We ran r2SCAN meta-GGA on HgN2Th2 (I4/mmm, No. 139) and found that its mean atomic volume is 21.7 Å^3/atom.

When Zr6BePb2 (P-62m) is calculated with DFT (PBE), the formation energy is -0.20 eV atom⁻¹.

When Ni3CdN (Pm-3m) is calculated with linear response in PBEsol, the dimensionless e-ph coupling constant is 1.02.

When Cl2Hg (Pnma, No. 62) is calculated with r2SCAN+D4, the magnetization M is 0.00 μB/atom.

When NbO4Tl3 (P63, No. 173) is calculated with HSE06 hybrid DFT, the theoretical minimum direct band gap is 2.88 eV and the theoretical SOC-corrected band gap is 2.71 eV.

When AlSi2Sr (P-3m1, No. 164) is calculated with DFT (PBEsol), the ρ(300 K) is 52.1 uOhm cm.

We ran PBEsol, for the best-conducting or the mean polarisation on Hf2Si2Ta (P4/mbm, No. 127) (wavelength: 633, thickness: 10) (remark: above a zero of ε1 at 0.80 eV that is too damped to count) and found that its Epl of the lowest plasmon mode (best-conducting or average polarization) is 18.97 eV.

When YScS2 (Fd-3m) is calculated with linear response in r2SCAN, the λep (r2SCAN) is 0.75.

When Cu3S8 (R-3, No. 148) is calculated with r2SCAN meta-GGA, the net transport spin polarization along the majority-spin direction is 0.0 %.

We ran r2SCAN meta-GGA on BCMoW (Cmcm, No. 63) and found that its formation energy is -0.20 eV atom⁻¹.

When CaGe2O5 (Pbam) is calculated with r2SCAN meta-GGA, the magnetization M is 0.00 μB/atom.

When α-LiN3 is calculated with HSE06 hybrid DFT, the theoretical minimum direct band gap is 5.60 eV, the mass density is 1.84 g/cm^3 and the signed distance to the hull of all other phases (positive above) is 89 meV atom⁻¹. As measured, it has a density of 1.83 g/cm³ (298 K).

When B2CoTa (Pnma, No. 62) is calculated with r2SCAN, from the Fermi surface, the average plasma frequency ωp is 1.94 eV.

When KSbZn (P63/mmc, No. 194) is calculated with r2SCAN meta-GGA, the highest Γ-point phonon frequency without LO–TO splitting is 208 cm-1, the position of the strongest IR band is 208 cm-1, the strength of the most intense infrared absorption line normalised to the summed strength of all lines is 74 %, the integrated intensity of the strongest infrared band is 319 km/mol per formula unit and the volume-normalised total infrared band strength is 4.58 km/mol per Å³.

When Ag2Li (I4/mmm, No. 139) is calculated with r2SCAN meta-GGA, the mass density is 7.51 g/cm^3, the signed distance to the hull of all other phases (positive above) is 34 meV atom⁻¹, the cohesive energy is 2.54 eV atom⁻¹ and the N(EF) is 0.28 per eV per atom.

When TlCl3 (I4/mmm) is calculated with a symmetry test for polarity (on r2SCAN+rVV10's structure), the ideal polarisation reversal field is 0.0 MV/cm.